Calculated properties

Formula; Symmetry; Theory; Result
NiRhF6; R-3; r²SCAN+U; "d_NN(Rh–F) 1.92 angstrom; d_NN(Ni–F) 1.99 angstrom"
YMn7O12; Im-3; r²SCAN+U; "d_NN(Mn–O) 1.94 angstrom; d_NN(Y–O) 2.61 angstrom"